## Ni5Ta3O12 (nickel tantalum oxide) (R3c, rhombohedral)
r2SCAN results
calculated density: 8.01 g/cc
energy relative to the most stable decomposition products: 105 meV atom⁻¹
cohesive energy E_c: 6.12 eV/atom
density of states at the Fermi level: 0.51 per eV per atom

## Ag3Cu4O8 (silver copper oxide) (P-1, triclinic)
r2SCAN results
calculated density: 6.33 g/cc
energy relative to the most stable decomposition products: 52 meV atom⁻¹
cohesive energy E_c: 3.59 eV/atom
density of states at the Fermi level: 0.34 per eV per atom

## NbPt3 intermetallic (I4/mmm, tetragonal)
r2SCAN results
calculated density: 18.01 g/cc
energy relative to the most stable decomposition products: 15 meV atom⁻¹
cohesive energy E_c: 6.58 eV/atom
density of states at the Fermi level: 0.49 per eV per atom

## CdGe3Se4 (R3m)
r2SCAN+rVV10 results
calculated density: 5.81 g/cc
energy relative to the most stable decomposition products: 419 meV atom⁻¹
cohesive energy E_c: 2.98 eV/atom
density of states at the Fermi level: 0.25 per eV per atom

## Li3LaN2 (lithium lanthanum nitride) (P-3m1, trigonal)
r2SCAN results
calculated density: 4.60 g/cc
energy relative to the most stable decomposition products: 48 meV atom⁻¹
cohesive energy E_c: 3.80 eV/atom

## BaAuAs (barium gold arsenide) (P63/mmc, hexagonal)
r2SCAN results
calculated density: 8.22 g/cc
energy relative to the most stable decomposition products: -147 meV atom⁻¹
cohesive energy E_c: 3.86 eV/atom
density of states at the Fermi level: 0.04 per eV per atom

## Nb4Ni3Ge7 (niobium nickel germanide) (F222, orthorhombic)
r2SCAN results
calculated density: 8.33 g/cc
energy relative to the most stable decomposition products: 80 meV atom⁻¹
cohesive energy E_c: 5.10 eV/atom
density of states at the Fermi level: 0.50 per eV per atom

## CaSiO3 (C2/c)
r2SCAN results
calculated density: 3.09 g/cc
energy relative to the most stable decomposition products: 41 meV atom⁻¹
cohesive energy E_c: 6.29 eV/atom
experiment: CaSiO3 (pseudowollastonite (α)): density 2.905 g/cm³ (298 K)